HSE12s predicts that Ge_{Pt} (site 1 of 2) in D0c Pt3Al (4.17% Ge) (remark: doubtful: the cell's symmetry or starting geometry may have kept it from a lower structure) has a density of states within about 0.4 eV of the Fermi energy of 0.375 states/eV per atom.